Calculated properties

| Crystal | Space group | Functional | B0 [GPa] |
|---|---|---|---|
| palladium monosilicide | #198 | PBEsol | 174 |
| CsMgZn3P3 | #25 | MACE-MPA-0 (machine-learned potential) | 31 |